cubic zirconium nitride (Fm-3m), Zn dissolved, rich limits set by the pure elements or spontaneous vacancies, ignoring other compounds | PBEsol on r2SCAN geometries (remark: the same calculation in r2SCAN missed its lab check) | equilibrium activation energy for diffusion by the N vacancy mechanism, relative to its most stable site (Zr-rich limit) 2.91 eV | equilibrium activation energy for diffusion by the N vacancy mechanism, relative to its most stable site (N-rich limit) 11.46 eV
cubic titanium nitride (Fm-3m), Mn dissolved, rich limits set by the pure elements or spontaneous vacancies, ignoring other compounds | RPBE on r2SCAN geometries (remark: the same calculation in r2SCAN missed its lab check) | equilibrium activation energy for diffusion by the N vacancy mechanism, relative to its most stable site (Ti-rich limit) 4.66 eV | equilibrium activation energy for diffusion by the N vacancy mechanism, relative to its most stable site (N-rich limit) 9.95 eV